At the optB88-vdW//rev-vdW-DF2 level, PF3 on the Al/Ru-terminated (110) surface of RuAl (remark: the same calculation in rev-vdW-DF2 missed its lab check) shows an adsorption energy E_ads (negative = bound) of -2.02 eV and an energy of formation from HF(g), PH3(g) and H2(g) of -3.56 eV.

At the ωB97M-V//r²SCAN+rVV10 level, clean anatase TiO2(001) with adsorbed O3 (molecularly adsorbed at 0.78 per nm²) (remark: the real surface's reconstruction is left out; the surface is metastable, as it has a lower form; at best metastable, as a reacted form is lower in r2SCAN+rVV10; a bond of the surface opens) shows an adsorption energy (negative if bound) of -1.43 eV.

At the r²SCAN+rVV10 level, RuCp2 on bare GaSb(110) (molecularly adsorbed at 0.63 per nm²) (remark: this method missed its lab check) shows an adsorption energy (negative if bound) of -0.67 eV.

According to rev-vdW-DF2, Zn(C2H5)2 adsorbed on Mo(110) precovered with 2.9 (CH3)3CN per nm² (1.75 nm² cell) (remark: this method missed its lab check on clean surfaces; an adsorbed state may be short-lived; only a state on top of the layer, and a chemisorbed one may have been missed; it may split as it lands) has an adsorption energy E_ads (negative = bound) of -0.39 eV.

According to r²SCAN+rVV10//rev-vdW-DF2, the Al-precovered Ir(211) slab (4.4 Al atoms/nm²) with adsorbed Ir(acac)3 (1.82 nm² cell, acac: acetylacetonate) (remark: the same calculation in rev-vdW-DF2 missed its lab check on clean surfaces) has an adsorption energy E_ads (negative = bound) of -3.77 eV and an adsorption energy difference from the bare surface (positive if weaker) of 0.22 eV.

According to r²SCAN+rVV10//rev-vdW-DF2, SiCl4 on Si-terminated tetragonal MoSi2(112) with 16.9 preadsorbed Si atoms/nm² (simulation cell of 1.24 nm² in the surface plane) (remark: the same calculation in rev-vdW-DF2 missed its lab check on clean surfaces; the surface itself rearranges; the layer rearranges into a lower form than its reference; the layer has a lower arrangement that the search missed) has an adsorption energy E_ads (negative = bound) of -0.48 eV and an adsorption energy difference from the bare surface (positive if weaker) of -0.06 eV.

At the RPBE//rev-vdW-DF2 level, cyclo[CH(SiCl3)CHCHCHCH]/HfSi(210) (Si termination, b < c < a) (remark: the same calculation in rev-vdW-DF2 missed its lab check) shows an adsorption energy E_ads (negative = bound) of 0.25 eV and a formation energy (gas-phase reference states: HCl, SiH4, CH4, H2) of 4.76 eV.

According to rev-vdW-DF2, N2H4 on the (10-15) surface of ruthenium precovered with 8.9 NH species per nm² (simulation cell of 1.35 nm² in the surface plane) (remark: this method missed its lab check on clean surfaces) has an adsorption energy E_ads (negative = bound) of -1.07 eV and an adsorption energy difference from the bare surface (positive if weaker) of 0.97 eV.

At the rev-vdW-DF2 level, RuCp2 on bare ZrN(100) (molecularly adsorbed at 0.73 per nm²) (remark: the same calculation in r2SCAN+rVV10 missed its lab check; partly dissociated, with a bond stretched by over 18%) shows an adsorption energy (negative if bound) of -1.59 eV.

At the rev-vdW-DF2 level, SiH4 on Si-terminated CoSi2(111) with 0.7 iPr-DAD nm⁻² preadsorbed (1.49 nm² cell, iPr-dad: 1,4-diisopropyl-1,4-diazabutadiene) (remark: this method missed its lab check on clean surfaces) shows an adsorption energy E_ads (negative = bound) of -0.27 eV.

At the RPBE//rev-vdW-DF2 level, RhF6_ad on the RhAl(110) facet terminated by both Al and Rh and already bearing CH3 at a surface density of 5.9 nm⁻² (simulation cell of 1.01 nm² in the surface plane) (remark: the same calculation in rev-vdW-DF2 missed its lab check on clean surfaces; a pose with a barely broken bond is lower; an adsorbed state may be short-lived; it may split as it lands) shows an adsorption energy E_ads (negative = bound) of -4.83 eV.

At the RPBE-D3//r²SCAN+rVV10 level, NF3 on aminated m-HfO2(001) (3.8 bridging NH2 and 3.8 bridging OH per nm²) (molecularly adsorbed at 0.95 per nm²) (remark: not checked against measurements; the surface is metastable, as it has a lower form; at best metastable, as a reacted form is lower in r2SCAN+rVV10) shows an adsorption energy (negative if bound) of -0.12 eV.